Within r2SCAN meta-GGA, monoclinic Mg2CrN3 (#15) is found to have a crystallographic density D_x of 3.590 g/cm^3, a mean distance to the closest neighbouring atom of 1.880 angstrom, a lattice constant a of 9.241 angstrom, a lattice parameter b of 5.907 angstrom, a unit cell dimension c of 5.475 angstrom and a cell angle beta (conventional cell) of 118.0 deg.